DFT results

K4MgPu3O12 (Im-3m)
functional: DFT-r2SCAN
Pu–O nearest-neighbor distance: 1.95 Å
Mg–O nearest-neighbor distance: 2.23 Å
K–O nearest-neighbor distance: 2.96 Å